DFT results

Within RPBE//rev-vdW-DF2, the reaction Mo(CH3NCH2)(N(CH3)2)3* → Mo(N(CH3)2)3* + CH3NCH2* on Mo(110) (remark: this method puts whole depositions too far uphill) is found to have a reaction energy E_rxn, non-interacting separate adsorbates of -1.66 eV. The reaction RuO4 → RuO3* + O* at a full inhibitor layer of trichloro(propyl)silane (bound by Si(nPr)Cl3 → SiC3H7Cl* + 2 Cl*; 1.3 per nm²) on pristine Ru(0001) (1.57 nm² cell) was studied in r²SCAN+rVV10 (remark: not checked against measurements; other bonds change too), where its reaction energy from the separated reactants to the adsorbed products equals -5.88 eV. Within optB88-vdW//r²SCAN+rVV10, the reaction Ru(tmm)(CO)3 → Ru(tmm)(CO)2* + CO* (Ru(tmm)(CO)3 = tricarbonyl(trimethylenemethane)ruthenium) at a full inhibitor layer of aniline (bound by aniline → C6H6N* + ½ H2; 2.0 per nm²), less one molecule per cell, on pristine Co(0001) (1.47 nm² cell) (remark: not checked against measurements) is found to have a reaction energy from the separated reactants to the adsorbed products of -3.30 eV. Within RPBE//r²SCAN+rVV10, the reaction N (adatom) + As (top layer) → N (top layer) + As (adatom) (an adatom's exchange into the top layer) on clean Si(001)-2x1, As top layer (2.36 nm² cell) (remark: not checked against measurements) is found to have a reaction energy ΔE of -1.04 eV. Within optB88-vdW//rev-vdW-DF2, MoO(NH)Cl₄* → MoO(NH)Cl₃* + Cl* on the Mo/N-terminated β-Mo₂N(001) surface (remark: this method puts whole depositions too far uphill) is found to have a reaction energy E_rxn, non-interacting separate adsorbates of -2.43 eV. The reaction [CH3O3S]* + MoCl5 → Cl* + [CH3O3S]MoCl4 at a full inhibitor layer of methanesulfonic acid (bound by MeSO3H + OH* → CH3SO3* + H2O; 3.6 per nm²), less one molecule per cell, on amorphous Al2O3 with 7.2 OH per nm² (1.11 nm² cell) was studied in HSE06-D3(BJ)//r²SCAN+rVV10 (remark: not checked against measurements; one patch of a glass that a learned potential made; the slab has a lower form), where its ΔE, separated reactants → separated products equals 0.76 eV. Within optB88-vdW//rev-vdW-DF2, the elementary step Ir(CH₂CHCH₂)(CO)₃* + O* → Ir(CH₂CHCH)(CO)₃* + OH* on Ir(111) (remark: this method puts whole depositions too far uphill; a bond is so stretched that an adsorbate may be little more than its pieces; a ligand is bound by another atom than usual) is found to have a reaction energy E_rxn, non-interacting separate adsorbates of 0.29 eV. The reaction SiH2Cl* + H* → SiH2* + HCl(g) (elimination from an adsorbed fragment; the group's Cl leaves with the other site's H) at two neighbouring atoms of a step's edge (Si-SiH2Cl and Si-H) on otherwise H-terminated Si(001)-(2×1) with nonrebonded SB steps (4.73 nm² cell) was studied in r²SCAN+rVV10 (remark: not checked against measurements; the path's product lies well above the lowest), where its ΔE to the non-interacting products (reaction energy) equals 3.33 eV, its reaction energy ΔE before by-product desorption, products adsorbed equals 2.90 eV and its E_des of the gaseous product equals 0.43 eV.